The (11-20) surface of AgGaSbCl (R3m) (6.5 Å film) was studied in HSE06+D3(BJ), where its calculated VBM–CBM gap equals 1.80 eV.